Simulation summary

Calculations on the reaction O-H* + MoO2Cl2 → O-MoO2Cl* + HCl (first ligand exchange) on Si(111), with one OH on each top Si atom (periodic surface cell, 1.15 nm²) with HSE06-D3(BJ)//r2SCAN+rVV10 with a ωB97M-V cluster correction (remark: not checked against measurements) yield a pre-reaction adsorption energy, negative when bound of -1.04 eV, an energy of reaction between isolated reactants and isolated products of -0.55 eV, an energy of reaction from isolated reactants to adsorbed products, before any product desorbs of -0.89 eV and an energy required to desorb the gaseous product of 0.35 eV.

With ωB97X-D3(BJ), we obtain for gaseous ZnH(vinyl)⁺ (doublet, cation of: hydrido(vinyl)zinc) a net Hirshfeld charge on the Zn atom of 0.62 e, a charge from Hirshfeld population analysis on the lone H bound to the central Zn of -0.07 e, a q_Hirshfeld(vinyl) of 0.45 e, an unpaired spin population on zinc from Hirshfeld analysis of 0.08, a Hirshfeld spin population on the terminal H atom bonded to the central Zn of 0.03 and a Hirshfeld spin population of the vinyl group of 0.89.

Calculations on Mo (Im-3m, cubic) (under (112)[-1-11] shear, all other stress components relaxed) with r²SCAN yield a minimum Mo–Mo distance at maximum stress among atoms that are neighbors in the unstrained crystal of 2.62 Å and a max. Mo-Mo interatomic distance at max. stress (zero-strain neighbor list) of 3.42 Å.

Calculations on InMe3 adsorbed on hydroxylated wurtzite ZnO(0001), with 5.6 bridging OH per nm² (non-dissociative adsorption, θ = 0.92 nm⁻²) with ωB97M-V//r2SCAN+rVV10 (remark: not checked against measurements; the slab has an unscreened polarization field; at best metastable, as a reacted form is lower in r2SCAN+rVV10; a bond of the surface opens) yield an adsorption energy, defined as E(adsorbate/surface) − E(surface) − E(free adsorbate) of -1.46 eV.

Calculations on an O atom (bonded to 2 In and 1 Ga; 3.69 Å from the defect) at an O vacancy (charge +2; the missing O was bonded to 1 In and 2 Ga; nearest metals Ga at 2.3 Å, Ga at 2.3 Å, Ga at 2.6 Å, Ga at 2.8 Å and In at 3.1 Å) in amorphous oxide of In and Ga in the atomic ratio 1:1 with HSE06 on r2SCAN geometries (remark: such values missed their lab check; a learned potential made the glass) yield a ¹⁷O quadrupole coupling C_Q (eQV_zz/h) of 4.35 MHz.

Calculations on gaseous WCp(CO)2⁺ (singlet, cation of: dicarbonyl(cyclopentadienyl)tungsten) with B2GP-PLYP-D3(BJ)//ωB97X-D3(BJ) (remark: a ground state's spin is unsure; spin-contaminated) yield a relative electronic energy of the triplet (singlet = 0) of 0.05 eV and an electronic energy difference E(quintet) − E(singlet) of 0.58 eV.

Calculations on the gas-phase dissociation ZrCp2⁻ → ZrCp⁻ + Cp with ωB97M-V//ωB97X-D3(BJ) (remark: not checked against measurements; spin-contaminated) yield a dissociation energy at 0 K of 4.55 eV.

Calculations on Ge2 Ir3 La1 (P6/mmm, hexagonal) (relaxed using the r2SCAN functional) with r2SCAN with spin–orbit coupling + Boltzmann transport with a constant mean free path (remark: the same calculation in r2SCAN missed its lab check; so anisotropic that a polycrystal's value can lie far from the mean) yield a low-field ordinary Hall constant at 295 K for a field applied along the a direction (positive if hole-like) of 1.03 ×10⁻¹⁰ m³/C, a weak-field ordinary Hall constant at 295 K for a c-axis field (positive if hole-like) of -13.6 ×10⁻¹⁰ m³/C and an orientation-averaged normal Hall coefficient at 295 K (low field, negative for n-type conduction) of -3.86 ×10⁻¹⁰ m³/C.

Calculations on an adlayer of atomic Al on Al/Ru-terminated RuAl(110) (1.01 nm² cell) with rev-vdW-DF2 (remark: not checked against measurements; at best metastable in rev-vdW-DF2) yield an adsorbate formation energy averaged over the layer, 13.8 nm⁻², taking Al(s) as the zero of energy for Al of -0.69 eV.

Calculations on a substitutional Re impurity at the Ga site in Ga1 In1 O4 Zn1 (P2/m, monoclinic) (cation-ordered cell, M = 2 μB at charge +2, M = 3 μB at charge +1) with r²SCAN (remark: one charge would lose its carrier to a band; from an extrapolated curve; such barriers missed their lab check, and real ones can be far lower) yield a classical thermal barrier for electron capture from the 1D configuration-coordinate model, starting charge state +2 of 0.39 eV, a Marcus-theory energy barrier to electron capture, initial charge +2 of 0.39 eV, a classical barrier to hole trapping by the defect in charge state +1, from configuration-coordinate curves of 0.09 eV and an Eb (Marcus), hole capture, q = +1 of 0.11 eV.

With r²SCAN, we obtain for CuZr2S4 (Fd-3m) (r2SCAN structure) a vF (Fermi-surface average) of 4.59 ×10⁵ m/s.

Calculations on the reaction O-H* + Ru(chd)(CO)3 → O-Ru(CO)3(chd·H)* (Ru(chd)(CO)3 = tricarbonyl(1,3-cyclohexadiene)ruthenium) at a full inhibitor layer of butylphosphonic acid (bound by BuPO3H2 + OH* → PC4H10O3* + H2O; 0.7 per nm²) on methylated amorphous SiO2 with 2.8 × 10¹⁴ Si-CH3/cm² and 1.4 × 10¹⁴ OH/cm² (SiOCH model) (supercell area 1.45 nm², p_gas = 10 Pa) with transition-state theory on ωB97M-V//r2SCAN+rVV10 (remark: not checked against measurements; a higher saddle may lie on the way; an unconfirmed saddle; one patch of a glass that a learned potential made; the product can fall back, so it assumes a further step that takes 1 s; the slab may have a lower form; with estimated vibrations) yield a lg(r_net / s⁻¹) per site, competing pathways excluded, T = 150 °C of -35.0, a lg(r_net / s⁻¹) per site, competing pathways excluded, T = 250 °C of -31.3 and a lg(r_net / s⁻¹) per site, competing pathways excluded, T = 350 °C of -28.8.

Calculations on a free-standing (001)-cut slab of Pbca TiO2 (brookite) containing 6 layers of metal atoms (hkl in the 9.2 × 5.4 × 5.1 Å cell setting, 5 H2O/50 Å² adsorbed on each face) with r2SCAN+rVV10 (remark: not checked against measurements; some molecules are loosely bound and turn easily; sensitive to the arrangement of H) yield an avg. bond length of OH bound to 2 cations (higher-E_vac face) of 2.06 Å, a mean q_Bader of OH bound to 2 cations (face with higher E_vac) of -0.63 e, a mean Bader charge of H2O bound to no cations (at the face with the higher vacuum level) of 0.00 e, a ⟨d(H2O–cation)⟩ for H2O bound to 1 cation (higher-vacuum-level surface) of 2.23 Å and an average Bader charge of H2O bonded to 1 cation on the surface with the higher vacuum level of 0.03 e.

Calculations on P42/nmc tetragonal ZrO2, Sc on 6.25% of cation sites, compensating O vacancies on 1.56% of O sites (fully relaxed Zr30Sc2O63 supercell, one special quasi-random structure) with HSE (remark: not checked against measurements) yield a short lattice constant of the pseudocubic cell of 5.073 Å, an intermediate-length cell edge in the pseudocubic setting of 5.073 Å and a longest pseudocubic lattice parameter of 5.175 Å.

Calculations on pyridine adsorbed on bare C54-TiSi2(001) slab (simulation cell cross-section 1.57 nm²) with rev-vdW-DF2//r2SCAN+rVV10 (remark: not checked against measurements; the slab has a lower form) yield an energy change on adsorption of the intact molecule (negative if bound) of -1.46 eV.

With r²SCAN, we obtain for O-site N with added H close to the a-Al2O3/a-InGaZnO4 interface (distance from interface 1 into the amorphous InGaZnO4: 2.5 Å) (remark: one site in one model; includes a wider rearrangement of the stack; not checked against measurements) a binding energy of H relative to a free H atom (positive if bound), charge state +1 before and after binding of 3.66 eV.